* Σ79 (11 1 6)[11-2] symmetric tilt grain boundary in bcc Ta: r2SCAN shortest Ta-Ta contact 2.54 Å